Simulation summary

acetylacetone (enol) adsorbed on Si(111), with one Cl on each top Si atom, undissociated, 0.87 molecules/nm²; ωB97M-V//r2SCAN+rVV10 (remark: not checked against measurements); electronic adsorption energy ΔE_ads, exothermic negative -0.45 eV
octafluorocyclobutane adsorbed on α-cristobalite SiO2(101) with 2.4 OSiMe3 and 2.4 OH per nm², undissociated, 0.61 molecules/nm²; HSE06-D3//r2SCAN+rVV10 (remark: not checked against measurements; distant slab atoms move, so it may depend on the cell's size; one of several forms of this termination); electronic adsorption energy ΔE_ads, exothermic negative -0.14 eV
SiH2Br2/HfSi(210) adsorption system (Si-terminated surface, crystal axes chosen so that b < c < a); RPBE//rev-vdW-DF2 (remark: the same calculation in rev-vdW-DF2 missed its lab check; some starts fell apart, so it may be short-lived); adsorbate binding energy (negative = attractive) -0.88 eV; formation energy referenced to gas-phase HBr, SiH4 and H2 -2.26 eV
SnCl4 adsorbed on hydroxylated α-Al2O3(0001) with 15.3 × 10¹⁴ bridging OH per cm², undissociated, 0.73 molecules/nm²; ωB97M-V//r2SCAN+rVV10 (remark: not checked against measurements; a bond of the surface opens); electronic adsorption energy ΔE_ads, exothermic negative -1.07 eV
N2H4 adsorbed on bare amorphous InGaZnO4, coverage 0.86 per nm², intact; ωB97M-V//r2SCAN+rVV10 (remark: not checked against measurements; one small patch, and a learned potential made the glass); electronic adsorption energy ΔE_ads, exothermic negative -2.10 eV
CH3 on Al/Ni-terminated NiAl(110) in the presence of preadsorbed chlorine (7.5 × 10¹⁴ atoms/cm²), slab area 0.94 × 10⁻¹⁴ cm² per cell; r2SCAN+rVV10//rev-vdW-DF2 (remark: the same calculation in rev-vdW-DF2 missed its lab check on clean surfaces); adsorbate binding energy (negative = attractive) -1.83 eV; change in adsorbate binding energy from the clean surface (positive = weakened, negative = strengthened) -0.14 eV
C2H6* on Ir(111); r2SCAN+rVV10//rev-vdW-DF2 (remark: the same calculation in rev-vdW-DF2 missed its lab check); adsorbate binding energy (negative = attractive) -0.36 eV; formation energy (reference species: CH4(g), H2(g)) 0.44 eV
SiMe3(OMe) adsorbed on bare Ge(100), with buckled dimers (p(2×2)), undissociated, 0.78 molecules/nm²; ωB97M-V//r2SCAN+rVV10 (remark: the same calculation in r2SCAN+rVV10 missed its lab check); electronic adsorption energy ΔE_ads, exothermic negative -1.20 eV